Calculated properties

DFT-r2SCAN predicts that the N–Y complex (N_O–Y_Hf) in HZO (Pc, #7) (0 charge state, polar o-phase, Hf and Zr ordered on alternate (001) planes, O site with O–Zr = 2.04–2.16 Å (×2) and O–Hf = 2.13 Å (×1)) (remark: such values missed their lab check) has an initial-state ΔEB(O 1s), defective minus perfect crystal, for a single atom 2.3 Å from the defect centre (lower signed value of 2 site types there) of -0.32 eV, an initial-state O 1s core-level shift (CLS, binding-energy scale) from pristine bulk for one atom in the shell 2.3 Å from the defect center, higher in value of the shell's 2 site classes of -0.08 eV, an O 1s initial-state CLS (binding-energy scale, perfect-crystal reference) of one atom at a distance of 2.4 Å from the defect centre of 1.93 eV, an O 1s initial-state CLS (binding-energy scale, perfect-crystal reference) of one atom at a distance of 2.5 Å from the defect centre of -0.34 eV, an O 1s initial-state CLS (binding-energy scale, perfect-crystal reference) of one atom at a distance of 2.6 Å from the defect centre of -0.25 eV and an O 1s initial-state CLS (binding-energy scale, perfect-crystal reference) of one atom at a distance of 2.7 Å from the defect centre of 0.26 eV.
PBE0-D3(BJ) on r2SCAN+rVV10 geometries gives the reaction Si-O + H2S → Si-SH + H-O of one molecule with one Si-O bond in hydrogen-free silicon oxycarbide glass with 9 atomic percent carbon (simulated as Si₄₂C₁₀O₆₄) (attack at Si 4-fold coordinated by O, leaving O 2-fold coordinated by Si with a 133° bond angle, one 1.67 Å bond chosen for low TS and product energies) (remark: the glass is a bond-switching model) a calculated Γ-point band gap of the cell before the molecule is introduced of 6.71 eV, a calculated Γ–Γ gap of the periodic cell at the reactant-complex geometry of 5.83 eV, a calculated E_LUMO − E_HOMO at Γ for the TS cell of 6.71 eV and a calculated band gap Eg of the simulation cell (Γ point, product) of 6.03 eV.
RPBE ΔSCF on r2SCAN+rVV10 geometries predicts that a Hf atom (bonded to 4 O, and to Ru of the surface) of intact adsorbed Hf(OtBu)4 on clean Ru(0001) (surface coverage 0.63 nm⁻²) (remark: its lab check passed, but had no case like this; its calibration, in a metal, may not carry over; less sure for a transition metal in a compound) has a Hf 4f7/2 binding energy (referenced to the Fermi level, calibrated to one measured line) of 15.23 eV.
PBEsol (partly with r2SCAN force constants) + T-matrix and Boltzmann transport predicts that Sn on the In site in indium gallium zinc oxide (R3m, #160) (ordered host, 1×10²⁰ defects per cm³ in charge state +1, excluding free-carrier scattering) (remark: the same calculation in r2SCAN missed its lab check on dopants that give free carriers; the real, disordered material conducts heat much less well) has a mean phonon-defect scattering rate at 3 THz (mass perturbation only) of 0.27 ns⁻¹.
DFT-HSE06 predicts that the Nb–Sn complex (Nb_Hf–Sn_Hf) in monoclinic hafnium dioxide (charge 0, spin 1/2, about C1 symmetry, nucleus: O with 1 Nb at 1.98 Å, 1 Hf at 2.09 Å and 1 Sn at 2.12 Å, 1.98 Å from the atom with the most spin) has a ¹⁷O principal hyperfine coupling constant (smallest in magnitude) of 1.07 MHz, a ¹⁷O HFC principal value Aii (second largest in magnitude) of 4.16 MHz, an oxygen-17 hyperfine interaction tensor eigenvalue farthest from zero of 7.75 MHz and a core spin-polarisation contribution to A_iso(¹⁷O) of -1.89 MHz.
HSE06-D3(BJ)//r2SCAN+rVV10 with a CCSD(T) cluster correction predicts that the reaction O-H* + GeCl4 + MeNH2 → O-GeCl3* + MeNH2·HCl (first ligand exchange) on α-cristobalite SiO₂(101) surface with 4.9 single silanol groups/nm² (simulation box cross-sectional area: 1.63 nm2) (remark: r2SCAN+rVV10 missed its lab check on barriers) has an energy barrier relative to the adsorbed reactants of 0.49 eV, an ETS relative to the separated reactants of -0.92 eV, an E(TS) − E(adsorbed products) of 0.99 eV and an overall kinetic barrier (largest E_later − E_earlier over all pairs of states, counting desorption) of 1.44 eV.
r2SCAN with semicore states gives an O atom (bonded to 1 In, 1 Ga and 1 Zn at 1.87 to 2.14 Å) in amorphous In-Ga-Zn oxide (In:Ga:Zn = 2:3:1) (defect-free, quenched sample 8) (remark: such values missed their lab check; a learned potential made the glass) a ¹⁷O quadrupolar coupling constant C_Q of 3.23 MHz.
DFT-HSE06 gives Fe diffusing interstitially in sinoite (disilicon dinitride oxide) (path: the lowest for long-range travel along one line, charge +2) (remark: not checked against measurements) an Em of 0.59 eV and a migration volume ΔVm = ∂Em/∂P of 9.6 Å^3.
DFT-HSE06 predicts that an N atom (bonded to 1 H at 1.01 Å and 3 Ga at 1.95 Å; bonded to the added H; 6.3 Å into the Al0.25Ga0.75N from the interface at the Ga face (0001) of GaN) at interstitial H (charge +1; 5.3 Å into the Al0.25Ga0.75N from the interface at the Ga face (0001) of GaN) in a stack of Al₀.₂₅Ga₀.₇₅N coherently grown on (0001)-oriented GaN (remark: one small model of the interface; the alloy is an ordered stand-in) has a ground-state N partial charge from intrinsic atomic orbitals of -0.80 e.
RPBE at r2SCAN's lattice gives the C–vacancy complex (C_Si–V_Si) in 4H-silicon carbide (4H polytype, charge state -2, point group Cs) (remark: the ground state's spin is unsure; further local modes may be missing) a carbon–carbon bond distance (shortest in the defect centre) of 1.568 angstrom.
DFT-r2SCAN predicts that gallia (R-3c, #167) (corundum-type, [10-10] tensile loading, remaining stresses kept at zero) has a strain energy at 12.5% tensile strain of 88.1 meV/atom.
HSE06 ΔSCF predicts that a Ge atom (bonded to 3 Ge at 2.53 to 2.62 Å; 0.0 Å from the defect's centre; 1.1 Å into the Ge from the interface) at a Ge dangling bond (backed by three Ge) (charge -1; 1.1 Å into the Ge from the interface) in a stack of GeO2 on Ge(001) (remark: atoms' shifts narrowly missed their lab check; one small model of the interface) has a ΔEB(Ge 2p) referenced to the mean EB inside the Ge without the defect of -0.92 eV.
r2SCAN+rVV10 predicts that ZnEt2 adsorbed on bare α-Al2O3(1-102) (adsorbed without dissociation, 0.82/nm²) (remark: not checked against measurements) has an adsorbate binding energy Eb (more negative = stronger binding) of -1.69 eV.
DFT-PBEsol predicts that a single Ti adatom on Au(111) under 1.5% of biaxial compression (remark: not checked against measurements; the adatom is metastable, as it's lower once it enters or rearranges the surface) has an adatom migration barrier for hopping in the most favourable direction of 0.005 eV and an activation energy for adatom exchange with a surface atom of 0.437 eV.
r2SCAN+rVV10 predicts that a near-interface Si dangling bond with three C back-bonds at nitrided SiO₂ on polar-face 4H-SiC (0.7 Å into the 4H-SiC from interface 1, the Si face, (0001), of 4H-SiC against nitrided SiO2, total charge 0, reaction: Si-H + HF → Si-F + H2) (remark: one path at one site in one model; not checked against measurements) has an initial state (IS) energy with the noninteracting neutral passivated defect and HF gas molecule as the reference of -0.30 eV, an energy of the transition state with respect to a lone neutral passivated site and a free HF molecule of 1.36 eV and a ΔE(∞), reactants and products each at infinite separation of -1.42 eV.
PBEsol on HSE06 geometries predicts that vanadium at an interstitial site in zinc blende SiGe (an ordered alloy, charge 0, spin 1/2, about C3v symmetry, nucleus: Ge with 4 Si at 2.40 to 2.48 Å and 1 V at 2.78 Å, 2.78 Å from the atom with the most spin, mean of 3 alike) (remark: the ground state is unsure; the isotropic part lacks core polarization) has an a_iso(⁷³Ge) of -0.46 MHz and an anisotropic ⁷³Ge hyperfine coupling constant b (A∥ = a + 2b) of -2.93 MHz.
rev-vdW-DF2 predicts that gaseous AlC12H26NO3, the monomer of Al2(C11H23NO3)2(Me)2 (C11H23NO3 has SMILES COCCN(CC(C)(C)[O-])CC(C)(C)[O-]) (from the crystal with space group P-1, 1 formula unit per primitive cell) has a dipole moment of 6.29 D and a lowest vibrational frequency in the harmonic approximation of 27 1/cm.
harmonic transition-state theory on r2SCAN+rVV10//rev-vdW-DF2 predicts that the dissociation of adsorbed C₂H₄ into adsorbed CH₂CH and H on the Hf/N-terminated HfN(100) surface (remark: the same calculation in rev-vdW-DF2 missed its lab check on barriers) has a lg(k_fwd/s⁻¹) at 200 °C of 2.8, a lg(k_fwd/s⁻¹) at 300 °C of 4.6, a lg(k_fwd/s⁻¹) at 400 °C of 5.9, a base-10 logarithm of the per-site reverse rate constant in s⁻¹ at 300 °C and unit coverages of 6.1 and a log10 of the reactive sticking probability at 300 °C of 0.0.
r2SCAN+rVV10 predicts that a vacuum-separated ZrO₂ (100) slab containing 8 cation planes and constructed from the tetragonal structure (space group P42/nmc) (indexed with a = 3.6 Å, b = 3.6 Å, c = 5.2 Å, coverage of 3 HF per 37 Å² on each surface) (remark: not checked against measurements; it may have no barrier to the lower form; only metastable) has a relative energy (vs. this slab's lowest-energy structure found) of 35 meV per cation.
DD-PBE0 on HSE06 geometries predicts that Ti on the Hf site in zircon-type hafnium orthosilicate (spin-1/2 center with charge +1 and roughly C1 symmetry) has a summed spin population Σρ(Hf) of -0.01 electrons, a summed spin population Σρ(O) of 1.03 electrons, a summed spin population Σρ(Si) of -0.01 electrons and a summed spin population Σρ(Ti) of -0.01 electrons.
optB88-vdW//rev-vdW-DF2 predicts that the reaction AlH3(N(CH3)3)* → AlH3* + N(CH3)3* on Al-terminated D023-ZrAl3(110) (remark: this method puts whole depositions too far uphill) has a reaction energy with each species adsorbed separately of -0.23 eV.
non-spin-polarized r2SCAN+rVV10//rev-vdW-DF2 in VASP gives the reaction CCCHCHCC* → CCHCHCC* + C* on Rh(100) (remark: the same calculation in rev-vdW-DF2 missed its lab check; these minima needn't be the lowest) a forward barrier height from the neighbouring reactant-side minimum to the transition state of 1.152 eV and an intrinsic reverse barrier from the local minimum adjoining the transition state on the product side of 0.817 eV.
HSE06 + transition-state theory with a kT/h prefactor predicts that O-vacancy defect near the interface between HfO₂ and Ge(001) (0.4 Å into the amorphous HfO2 from interface 1, the upper (001) face of Ge against HfO2, total charge +2, reaction: H in the O vacancy + H on a nearby anion → the vacancy + H2) (remark: one path at one site in one model; not checked against measurements) has a base-10 logarithm of the zero-point-corrected forward rate in s⁻¹ at 125 °C of -6.1 and a base-10 logarithm of the zero-point-corrected forward rate in s⁻¹ at 400 °C of 1.9.
B3LYP-D4/C-PCM predicts that the second intermediate in the aqueous cleavage of the Si-Si bond of Si(SiH₃)₂(OH)-SiH₃ (a cluster model of silicon) by OH⁻ (no further explicit waters, etchant at 1 mol/L, associative path; at this point: with the bond broken and a new group on the center) has a r(Si–Si_leaving) of 4.061 angstrom.
r2SCAN with semicore states predicts that the 60 Zn atoms in amorphous In-Zn-O with In:Zn = 1:5 (quenched sample no. 6, free of defects) (remark: such values missed their lab check; a learned potential made the glass) has a site-averaged absolute value of C_Q for ⁶⁷Zn (all Zn sites) of 21.7 MHz, a mean abs(C_Q) of ⁶⁷Zn (5 sites, Zn–O CN = 3) of 52.6 MHz, a mean abs(C_Q) of ⁶⁷Zn (50 sites, Zn–O CN = 4) of 19.5 MHz and a mean abs(C_Q) of ⁶⁷Zn (5 sites, Zn–O CN = 5) of 13.6 MHz.
DFT-r2SCAN predicts that an extra H atom in amorphous Ru72B28 (in one cell, at the highest saddle of the easiest endless path, with nearby atoms Ru 1.67, Ru 1.69, Ru 1.75 Å away) (remark: a learned potential made the glass) has a H Bader charge of -0.22 e, an estimated hydrogen partial volume v_H of 3.7 Å^3 and a largest shift in a host atom's position (one ruthenium atom) of 0.22 angstrom.
HSE06 on r2SCAN geometries predicts that diamond (Fd-3m structure) in which aluminum substitutes for 1.56% of the carbon atoms (2.8×10²¹ impurities per cubic centimeter) (periodically repeated neutral dopants, lattice constants fixed at the undoped r2SCAN values, no SOC) (remark: not checked against measurements; its carriers are neither clearly free nor bound; the valence band edge is ill-defined) has a doping-induced shift of the lowest level of the split valence band edge (minority spin) of -0.963 eV, a minority-spin spectral weight of the lowest level of the split valence band edge of 36 %, an energy shift on doping of the second-lowest component of the split valence band maximum in the minority-spin channel of 0.835 eV and a spectral weight of the second-lowest-energy component of the split valence band maximum in the minority-spin channel of 61 %.
DFT-r2SCAN predicts that a recoiling As atom in InGaAs2 (CuAu-ordered zinc blende structure, bonded to 2 Ga and 2 In, 144-atom cell at 0 K, kicked along [1 -0.15 -0.7], 42° from pointing at a bonded neighbour, on a line that passes 1.1 Å from the As atom 4.2 Å ahead, one trajectory after a recoil of 15.7 eV) (remark: not checked against measurements) has a stored energy E_stored of the displacement damage after structural relaxation of 5.70 eV.
r2SCAN with semicore states gives an O atom (bonded to 1 In and 2 Ga at 1.89 to 2.11 Å) (the higher in coupling of 2 such) in amorphous In-Ga oxide (In:Ga = 1:2) (defect-free, quenched sample 5) (remark: such values missed their lab check; a learned potential made the glass) a ¹⁷O quadrupolar coupling constant C_Q of 4.54 MHz.
HISS gives Fe on Ga's site with added H near the interface of Al2O3 on GaN(0001) (Al₂O₃/GaN interface 1, gallium-polar (0001) orientation of the GaN, 3.4 Å into the GaN) (remark: one site in one model; the passivant doesn't stay bonded at the defect; its depth differs with its charge; not checked against measurements) an Eb(H) at constant q = +1 (vs. free H atom, Eb > 0 means bound) of 3.75 eV and an E_bind(H) (relative to the isolated atom, εF at the VBM of GaN, positive if exothermic) of 3.67 eV.
HSE06-D3(BJ)//r2SCAN+rVV10 gives the etch step *Ti + *OH + HI(g) → *Ti-I + H2O(g) (HI turning OH into H2O) on hydroxylated anatase TiO₂(001) with 4.7 terminal OH/nm² (periodic surface cell, 1.28 nm² in area) (remark: not checked against measurements; a barrierless path may exist; a higher saddle may lie on the way; the saddle covers only a later part of the step; the saddle may be that of another motion) an activation barrier from the start of the path of 0.25 eV and a TS energy relative to separated reactants of -0.34 eV.
r2SCAN+rVV10 predicts that the etch step (*Si)2(*SiH)Si(OCH3) + HCl(g) → (*Si)2SiCl(OCH3) + *SiH2 (HCl breaking the Si-Si dimer bond) on Si(100)-(2×1), with one H on each dimer atom (1.18 nm² cell) has a Si-Cl distance at the transition state (a bond that the reaction forms) of 3.16 Å, a Si-H distance at the transition state (a bond that the reaction forms) of 1.73 Å, a scissile Cl–H bond length in the transition structure of 1.80 angstrom, a scissile Si–Si bond length in the transition-state geometry of 2.93 angstrom and a lower bound on the imaginary frequency of the transition state of 691 1/cm.